First-principles data

At the PBE+D3(BJ) level, AgGaSSe (P6̄m2, No. 187) shows a density of states N(E) averaged over approximately EF ± 0.2 eV of 0.417 states/eV per atom. At the DFT-LDA level, TiAs (P63/mmc) (-1% uniaxial strain along [1-100]) shows a calculated band gap of 0.00 eV. At the DFT-LDA level, the gallium aluminum nitride Ga₂AlN₃ (P3m1, No. 156) (-1.5% strain applied along the [112̄0] axis) shows a hole eff. mass (directional harmonic avg.) of 0.505 m_e, an E_strain of 2.434 meV per atom and a σ_uniaxial (tensile > 0) of -4.716 GPa. According to DFT (PBE), the nickel aluminum antimonide Ni₂AlSb (P4mm, No. 99) has an a-axis lattice constant of 3.425 Å, a c lattice constant of 5.117 Å, a ρ_calc of 7.361 g/cc, an average distance from each atom to its closest neighbor of 2.467 Å, a distance from aluminum to the closest atom in its first coordination shell of 2.398 Å and a d_max from Al to its first coordination shell of 2.994 Å.